Calculated properties

Crystal & System & Method & Remark & Result \\
\hline
surface step NiCl$_2$* + H* → NiCl* + HCl* on the Al/Ni-terminated NiAl(110) surface at a preadsorbed H coverage of 12.8 nm⁻² & slab cell with a surface area of 0.94 nm² & r2SCAN+rVV10//rev-vdW-DF2 & this method puts whole depositions too far uphill; the layer rearranges into a higher form than its reference, and a lower one may exist & Δ$_r$E for separately adsorbed species 0.81 eV \\
the reaction Si3H8* → SiH3SiH2* + SiH3* on Ni-terminated δ-Ni2Si(100) (axes b < a < c) precovered with 2.9 PF3 per nm² & 1.05 nm² cell & rev-vdW-DF2 & not checked against measurements; the layer rearranges into a higher form than its reference, and a lower one may exist; an adsorbate has partly split; it may split as it lands & Δ$_r$E for separately adsorbed species -1.17 eV \\
the reaction TaCl* → Ta* + Cl* on Si-terminated TaSi2(10-12) precovered with 15.7 Si per nm² & 1.53 nm² cell & r2SCAN+rVV10//rev-vdW-DF2 & this method puts whole depositions too far uphill; an adsorbed state may be short-lived; the surface itself rearranges; the layer rearranges into a lower form than its reference; the layer has a lower arrangement that the search missed; the layer is metastable & Δ$_r$E for separately adsorbed species 0.86 eV \\
a-SiO$_2$ with an areal fluorine density of 4.1×10¹⁴ cm⁻² & etch step (*O)SiF3 + H(g) → *O• + SiHF3(g) (H• breaking the last Si-O back bond, from the Si side; once the site has reacted with 2 HF), site with one Si atom initially bonded to three F (1.56, 1.57, 1.57 Å) and one O (1.60 Å), 1.45 nm² surface cell & ωB97M-V//r2SCAN+rVV10 with a CCSD(T) cluster correction & not checked against measurements; one patch of a glass that a learned potential made; one site of one small amorphous model; other bonds change too; the surface is metastable, as it has a lower form & E$_{rxn}$, isolated reactants to isolated products 2.37 eV; energy of the adsorbed products relative to the separated reactants, before desorption 1.90 eV; ΔE$_{des}$ of the gaseous product 0.47 eV \\